Simulation summary

* monoclinic ZrO<sub>2</sub>, nearest-neighbor Si<sub>Zr</sub>–Nb<sub>Zr</sub> pair, defect charge +1, C1 point symmetry: RPBE at r2SCAN's lattice average distance between the defect Si atom and 3 neighboring O atoms 1.672 Å